[PBE0@PBE] wurtzite boron phosphide in P63mc, biaxially strained by +1.6% in the (11-20) plane: calculated energy band gap = 2.29 eV; vs experimental value: unstrained BP (zincblende, F-43m): band gap = 2.1 eV (300 K)